Simulation summary

2H-AlN, C-on-N substitution (CN), charge +4, Cs symmetry, atom: the defect's C, with 1 N and 2 Al as neighbours by r²SCAN → largest eigenvalue of the on-site force-constant matrix (all other atoms held fixed) 51.1 eV/Å², intermediate principal value of the onsite force-constant tensor Φii (all other atoms clamped) 9.48 eV/Å², on-site force constant along the softest direction (all other atoms fixed) 4.15 eV/Å²
hexagonal La2O3 (P-3m1), Al on La's site next to Si on La's site, charge -1, C1 symmetry, atom: the defect's Al, with 4 O as neighbours by r²SCAN (remark: the structure may be metastable in r2SCAN) → largest eigenvalue of the on-site force-constant matrix (all other atoms held fixed) 28.1 eV/Å², intermediate principal value of the onsite force-constant tensor Φii (all other atoms clamped) 25.2 eV/Å², on-site force constant along the softest direction (all other atoms fixed) 19.9 eV/Å²